DFT results

a free-standing (011) film of 8 cation layers cut from polar orthorhombic (Pca21) HfO2, polar axis c, with 3 × (O replaced by 2 F) on each face per 37 Å² cell by LDA on r2SCAN+rVV10 geometries (remark: not checked against measurements; includes the effect of the field from its faces' net charge; rough, as the bare film leaves this phase) => reaction energy relative to the bare film per O replaced by 2 F, consuming HF and releasing H₂O (negative if favorable) -1.804 eV
unsupported (100) nanosheet comprising 2 cationic layers of orthorhombic Pca21-Hf₀.₅Zr₀.₅O₂, polarization along the c axis, alternating Hf/Zr layers, coverage of 2 H₂O per 26 Å² on each surface by HSE06 on r2SCAN+rVV10 geometries (remark: the same calculation in r2SCAN+rVV10 missed its lab check; rough, as the bare film leaves this phase) => ΔE_ads per H₂O vs. the bare slab (exothermic if negative) -0.992 eV
unsupported (001) nanosheet comprising 12 cationic layers of orthorhombic Pca21-ZrO₂, polarized along c, with F⁻ adsorbates on the positive surface and fluorine substituted for oxygen on the negative, each at a coverage of 1 per 27 Å² by r2SCAN+rVV10 (remark: not checked against measurements; rough, as the bare film leaves this phase) => reaction energy per pair of surface charges added to the bare film, consuming HF and releasing H₂O (negative = favorable) -2.798 eV
unsupported (0001) nanosheet of 4 cation layers taken from the wurtzite polymorph of ZnO (P6_3mc), 2×2 slab model with a 36 Å² cross section, F⁻/H⁺ added to the positive/negative side, 2 per side by r2SCAN on r2SCAN+rVV10 geometries (remark: not checked against measurements; rough, as the bare film leaves this phase) => HF adsorption energy per pair of charges placed on the faces, relative to the clean slab (negative if exothermic) -2.134 eV
unsupported (0001) nanosheet of 2 cation layers taken from the wurtzite polymorph of AlN (P6_3mc), 2×2 cell, with 3 × (OH⁻ added on the positive face and H⁺ added on the negative face) per 33 Å² cell, faces named by its polarization as cut by LDA on r2SCAN+rVV10 geometries (remark: not checked against measurements; the film left that phase as it relaxed, and what it became depends on the search; the phase may yet survive in DFT; rough, as the bare film leaves this phase) => H₂O adsorption energy per pair of charges placed on the faces, relative to the clean slab (negative if exothermic) -2.514 eV